| Crystal | Symmetry | Theory | Mean atomic volume [Å³/atom] |
|---|---|---|---|
| AgGa2AsSe2 | I-4m2 | r²SCAN+rVV10 | 23.9 |
| Al3As2CuTe2 | P-4m2 | HSE06 | 25.2 |
| Ag8Cd3S4Se12Sn4V | Cm | r²SCAN+rVV10 | 26.3 |
| As3In5Se3 | Pmm2 | HSE06 | 29.9 |